## bond scission in adsorbed C₂H₂ to give 2 CH* on Ru(101̄5)
harmonic transition-state theory on RPBE//rev-vdW-DF2 results
log10 k_fwd (s⁻¹) at 200 °C: 2.1
log10 k_fwd (s⁻¹) at 300 °C: 4.0
log10 k_fwd (s⁻¹) at 400 °C: 5.4
base-10 logarithm of the per-site reverse rate constant in s⁻¹ at 300 °C and unit coverages: 0.7
log10 of the reaction probability per incident gas molecule at 300 °C: 0.0

## amorphous InGaZnO4 (cooled at 3 K/ps), In atom (bonded to 5 O; to 4 O without the defect; 2.88 Å from the defect) at interstitial H (charge -1; as H on metal; nearest metals In at 1.8 Å, Ga at 2.7 Å, Zn at 2.9 Å, Ga at 2.9 Å and In at 2.9 Å)
LAK on r2SCAN geometries results
remark: such values missed their lab check, which had only other elements; a learned potential made the glass; usually not the lowest form at this charge; includes a lasting rearrangement of the glass
¹¹⁵In quadrupolar coupling constant C_Q: -323 MHz

## PhSH adsorbed on bare α-MoO3(010), molecular adsorption, coverage 0.77 nm⁻²
r2SCAN+rVV10 results
remark: the gap nearly closes, so it's sensitive to the cell and method
surface deformation energy: 0.02 eV
deformation energy of the adsorbate: 0.01 eV
interaction energy of the strained adsorbate and surface in the distortion/interaction analysis: -0.54 eV
non-local dispersion part of the adsorption energy: -0.31 eV

## monoclinic ZrO₂(1̄11), hydroxylated (4.5 bridging OH per nm²), reaction O-H* + RuCp2 → O-Ru(C5H5)* + CpH (RuCp2 = bis(cyclopentadienyl)ruthenium), supercell area of 1.33 nm²
r2SCAN+rVV10 results
remark: not checked against measurements
E(adsorbed products) − E(separated reactants): 0.40 eV
reaction energy from the separated reactants to the separated products: 2.09 eV
reaction energy from the separated reactants to the separated products, with the surface annealed: 0.84 eV
energy required to desorb the gaseous product: 1.68 eV

## 4H-SiC, vacancy on the silicon sublattice (V_Si), 4H polytype, charge -2, spin 1, on the quasi-cubic site of Si, about Cs symmetry, nucleus: Si with 4 C at 1.82 to 1.91 Å, 3.68 Å from the atom with the most spin, mean of 4 alike
HSE06 results
remark: not fully relaxed; the isotropic part lacks core polarization
eigenvalue of A(²⁹Si) closest to zero: 13.1 MHz
intermediate-magnitude principal value of the ²⁹Si hyperfine tensor: 13.7 MHz
largest-magnitude principal component of A(²⁹Si): 14.4 MHz

## cubic CoAl in Pm3̄m, No. 221, unsupported (110) film with a thickness of 1.2 nm, made, 6-atomic-layer slab, ordered F adsorption on the top side at a coverage of 8.9 × 10¹⁴ atoms/cm², conduction along [11̄0] at 300 K
PBEsol results
remark: not checked against measurements
Sharvin conductance per width GSh/W at a Fermi-level offset of -0.2 eV: 6.49 G₀/nm
Sharvin conductance per width GSh/W at a Fermi-level offset of -0.1 eV: 6.21 G₀/nm
Sharvin conductance per width GSh/W at a Fermi-level offset of +0.1 eV: 4.86 G₀/nm
Sharvin conductance per width GSh/W at a Fermi-level offset of +0.2 eV: 5.19 G₀/nm

## a-In-Ga-O (cation ratio In:Ga = 3:1), In atom (bonded to 5 O; 3.95 Å from the defect) at an O vacancy holding one H (charge +1; as H on metal; the missing O was bonded to 3 In; nearest metals In at 2.0 Å, In at 2.1 Å, In at 2.2 Å, In at 3.7 Å and In at 3.7 Å)
HSE06 on r2SCAN geometries results
remark: such values missed their lab check, which had only other elements; a learned potential made the glass
¹¹⁵In quadrupolar coupling constant C_Q: 189 MHz

## a shorted capacitor of tetragonal (P4mm) BaTiO3 (001) between Pt(001) electrodes, 17 cation planes thick, ending in TiO2, fcc Pt strained to fit the film, abrupt single-domain model, at the interface that the polarization points toward
r2SCAN+rVV10 results
remark: not checked against measurements
d(outermost film cations–first electrode plane): 2.01 angstrom
out-of-plane buckling of the electrode's atomic layer adjacent to the film: 0.00 angstrom
net Bader charge on the half of the electrode adjacent to the interface: -0.31 e/nm²
mean QTAIM charge of the outermost O atoms in the film: -1.15 e
max. height of film O above the film's terminating cation layer: -0.13 angstrom

## gaseous Rh(SiH3)⁻, doublet, anion of: (silyl)rhodium
ωB97X-D3(BJ) results
q_Hirshfeld(Rh): -0.45 e
net Hirshfeld charge of the SiH3 fragment: -0.55 e
Hirshfeld spin density on Rh: 1.00
Hirshfeld spin population of the silyl group: 0.00

## yttrium and scandium co-doped monoclinic Hf₀.₅Zr₀.₅O₂ (P21/c) on 6.25% and 6.25% of cation sites respectively, with 3.12% of O sites vacant for charge compensation, no applied stress, one SQS realization with cell contents Hf₁₄Zr₁₄Y₂Sc₂O₆₂
r2SCAN+rVV10 results
mean strain-clamped static permittivity, electronic plus ionic: 17.8
smallest principal value of εr^S (static): 15.2
intermediate principal value of the clamped static dielectric tensor: 18.3
largest principal static dielectric constant at fixed strain: 20.0

## a-Ga-Zn-O (cation ratio Ga:Zn = 2:1), O atom (bonded to 2 Ga and 1 Zn; 3.08 Å from the defect) at interstitial H (charge -1; as H on metal; nearest metals Ga at 1.7 Å, Ga at 1.8 Å, Ga at 3.2 Å, Ga at 3.3 Å and Ga at 3.6 Å)
HSE06 on r2SCAN geometries results
remark: such values missed their lab check; a learned potential made the glass; usually not the lowest form at this charge; includes a lasting rearrangement of the glass
oxygen-17 quadrupolar coupling C_Q: -5.31 MHz

## rhombohedral Sb₂Te₃, carbon replacing antimony (C_Sb)
r2SCAN+rVV10 results
Bader charge of the C atom in charge state +1: -1.00 e
Bader charge of the C atom in charge state 0: -1.02 e
Bader charge of the C atom in charge state -1: -1.05 e

## molybdenum at the Σ5 (210)[001] symmetric tilt grain boundary in fcc iridium, Γ = 1/0.83 atoms/nm²
PBEsol results
remark: only its sign in r2SCAN was checked against measurements; the fracture surfaces are metastable
solute-induced change in the work of separation per solute atom in the Rice-Wang model, lowest-energy site on either fracture surface (negative = embrittling): -0.09 eV

## β-Ga₂O₃, vacancy-hydrogen pair (V_Ga–Hᵢ), charge -1, at a 4-fold site of Ga, Cs symmetry, local vibrational mode: the 2nd highest of 2, a bend or wag of H across its bond to O
r²SCAN results
mode kinetic energy fraction on the defect H: 0.84
mode kinetic energy fraction on O at 0.97 Å from the defect's H: 0.12

## the gas-phase dissociation NiOF → NiF + O
B2GP-PLYP-D3(BJ)//ωB97X-D3(BJ) results
remark: not checked against measurements
bond dissociation energy (BDE) at 0 K: 3.93 eV

## zinc-blende GaSb in F-43m, Ge on Ga's site
DD-RSH-CAM results
closest germanium–antimony distance, charge state +1: 2.65 angstrom
off-center distance of the Ge dopant, charge state +1: 0.02 angstrom
closest germanium–antimony distance, charge state 0: 2.68 angstrom
off-center distance of the Ge dopant, charge state 0: 0.07 angstrom

## hydroxylated m-HfO₂(1̄11) (2.3 terminal OH/nm², 2.3 bridging OH/nm², 2.3 H₂O/nm²), etch step *Hf + *OH + HF(g) + HF(g) → *Hf-F + HF(g) + H2O(g) (HF turning OH into H2O, with a second HF as the proton's relay), cell area 1.31 nm²
r2SCAN+rVV10 results
remark: the saddle covers only a later part of the step
r(Hf-F) at the TS, bond formed: 2.08 angstrom
r(F-H) at the TS, bond formed: 1.00 angstrom
r(O-H) at the TS, bond formed: 0.97 angstrom
r‡(F-H), shorter of two cleaved bonds: 1.34 angstrom
F–H distance at the saddle point, longer of two bonds broken by the reaction: 2.23 angstrom
r(O-Hf) at the TS, bond broken: 2.27 angstrom

## zinc-blende AlAs in F-43m, Li on Al's site, charge -2, no free-carrier scattering, 1e20 defects/cm³
PBEsol (partly with r2SCAN force constants) + T-matrix and Boltzmann transport results
remark: the same calculation in r2SCAN missed its lab check on dopants that give free carriers; the defect's scattering is probably a little low; the change in the bonds probably reaches beyond the atoms calculated
average phonon-defect scattering rate at 0.5 THz: 0.039 ns⁻¹
average phonon-defect scattering rate at 1 THz: 0.75 ns⁻¹
average phonon-defect scattering rate at 1.5 THz: 6.6 ns⁻¹
average phonon-defect scattering rate at 2 THz: 71 ns⁻¹
average phonon-defect scattering rate at 3 THz: 59 ns⁻¹
average phonon-defect scattering rate at 4 THz: 68 ns⁻¹

## bond-breaking step that turns adsorbed RhH(CO)₂ into adsorbed Rh(CO)₂ plus hydrogen adatom on Al/Rh-terminated RhAl(110)
rev-vdW-DF2 results
remark: this method missed its lab check
forward activation barrier from the adsorbed reactant: 0.18 eV

## adsorbed HCN on Al-terminated RuAl(100)
rev-vdW-DF2 results
smallest bond length between C of the adsorbate and Al of the surface: 1.99 angstrom
smallest bond length between C of the adsorbate and Ru of the surface: 2.33 angstrom
smallest bond length between H of the adsorbate and Al of the surface: 2.01 angstrom
smallest bond length between N of the adsorbate and Al of the surface: 1.92 angstrom
smallest bond length between N of the adsorbate and Ru of the surface: 2.29 angstrom
carbon–hydrogen bond length in the adsorbate: 1.14 angstrom

## LaRh3 in R-3m, r2SCAN structure
r2SCAN+SOC + Boltzmann transport with a constant mean free path results
remark: the same calculation in r2SCAN missed its lab check
295 K Hall concentration (unsigned, from the mean Hall coefficient): 14.6 ×10²² cm⁻³
Hall mobility per nm of mean free path at 295 K: 0.338 cm² V⁻¹ s⁻¹

## bare W(110) slab, Mo(CO)6 adsorbed on a full inhibitor layer of hexanethiol (bound by HexSH → C6H13S* + ½ H2; 6.1 per nm²), less one molecule per cell,, supercell area of 1.48 nm²
transition-state theory on optB88-vdW//r2SCAN+rVV10 results
remark: not checked against measurements; the reference layer relaxed to a lower form; with estimated vibrations
kB T² d ln k_des/dT for molecular desorption at 250 °C: 0.53 eV
log10 of the molecular desorption rate constant in s⁻¹ at 150 °C: 10.1
log10 of the molecular desorption rate constant in s⁻¹ at 250 °C: 11.3
log10 of the molecular desorption rate constant in s⁻¹ at 350 °C: 12.1

## In-Ga-Zn oxide (amorphous, 3:1:1 metal atomic ratio), metal with a share of the trapped electrons at an O vacancy holding one H (charge -1; with two electrons trapped on metals)
r²SCAN results
remark: such values missed their lab check; a learned potential made the glass; most sites may ionize in a larger cell; some sites include a lasting rearrangement of the glass; most sites are probably less stable than at charge +1
absolute ⁷¹Ga C_Q (mean of 5 sites where that metal is Ga): 22.6 MHz
minimum absolute ⁷¹Ga quadrupolar coupling constant C_Q among 5 sites where that atom is Ga: 16.6 MHz
largest absolute ⁷¹Ga NQCC (C_Q) across 5 sites where that atom is Ga: 35.6 MHz
1σ scatter in the magnitude of C_Q(⁷¹Ga) over 5 sites occupied by Ga: 7.8 MHz

## zinc-blende CdS, yttrium replacing cadmium (Y_Cd)
DD-RSH-CAM results
closest yttrium–sulfur distance, charge state +1: 2.58 angstrom
off-center distance of the Y dopant, charge state +1: 0.04 angstrom